Simulation summary

compound; symmetry; system; method; remark; result
Mg5La4Y; P4/mmm; (101) surface, 11.4 Å film; r2SCAN meta-GGA; -; mean density of states in a window of roughly ±0.2 eV centred on EF 1.068 states/eV per atom
(110) intermetallic Ag4Zn surface; #12; 10.2 Å thick; r2SCAN+SOC; -; mean density of states in a window of roughly ±0.2 eV centred on EF 0.308 states/eV per atom
(110) B2 UAs surface; -; 12.2 Å thick; r2SCAN meta-GGA; -; "mean density of states in a window of roughly ±0.2 eV centred on EF 0.716 states/eV per atom; spin polarization near the Fermi level 76.00 %; maximum local spin moment 2.809 μ_B"
alpha-TiCl3; #148; 2D slab, 2 ML; DFT-LDA; -; "mean density of states in a window of roughly ±0.2 eV centred on EF 0.666 states/eV per atom; spin polarization near the Fermi level 98.85 %; maximum local spin moment 0.901 μ_B"
(110) intermetallic YHfCu4 surface; #123; 9.4 Å thick; HSE06 hybrid DFT; -; mean density of states in a window of roughly ±0.2 eV centred on EF 0.524 states/eV per atom
(001) intermetallic Au6Ag5Cu surface; #71; 18.2 Å thick; HSE06 hybrid DFT; -; mean density of states in a window of roughly ±0.2 eV centred on EF 0.259 states/eV per atom
titanium telluride (Ti5Te4); #87; (101) face, 13.8 Å thick; vdW-DF3-opt1; -; mean density of states in a window of roughly ±0.2 eV centred on EF 1.003 states/eV per atom
intermetallic Mg2ScSn3; -; (100)-oriented film, ~9 Å slab cut parallel to {110} of the tetragonal parent structure, with In occupying the outermost Mg sites; r2SCAN-L; -; mean density of states in a window of roughly ±0.2 eV centred on EF 0.531 states/eV per atom
CaZn; Pm-3m; (110) surface, 5.1 Å film; r2SCAN meta-GGA; -; mean density of states in a window of roughly ±0.2 eV centred on EF 0.726 states/eV per atom
(110) intermetallic BaCaAu2 surface; #225; 5.3 Å thick; r2SCAN meta-GGA; doubtful; mean density of states in a window of roughly ±0.2 eV centred on EF 0.756 states/eV per atom
CoAuSn4; P4/mmm; (101) surface, 11.1 Å film; DFT (PBEsol); -; mean density of states in a window of roughly ±0.2 eV centred on EF 0.521 states/eV per atom
intermetallic IrIn2; -; (110)-oriented film, thickness: approx. 9 Å; rMS-RPBEl; doubtful; mean density of states in a window of roughly ±0.2 eV centred on EF 0.454 states/eV per atom
(100) intermetallic MoCo3Ni4 surface; #139; 5.2 Å thick; r2SCAN meta-GGA; -; "mean density of states in a window of roughly ±0.2 eV centred on EF 0.929 states/eV per atom; spin polarization near the Fermi level -28.62 %; maximum local spin moment 2.158 μ_B"
TaRu; -; (010) film, about 10 Å thick, with Cu for the outermost Ru; mBEEF; -; mean density of states in a window of roughly ±0.2 eV centred on EF 0.784 states/eV per atom
intermetallic MnAu2Zn; -; (110)-oriented film, roughly 9 Å in thickness, outermost Au sites occupied by Pt; HSE06 hybrid DFT; -; "mean density of states in a window of roughly ±0.2 eV centred on EF 0.311 states/eV per atom; spin polarization near the Fermi level -1.29 %; maximum local spin moment 4.545 μ_B"
intermetallic VCrFe2; #216; -; AM05; -; "mean density of states in a window of roughly ±0.2 eV centred on EF 1.174 states/eV per atom; spin polarization near the Fermi level 42.34 %; maximum local spin moment 1.821 μ_B"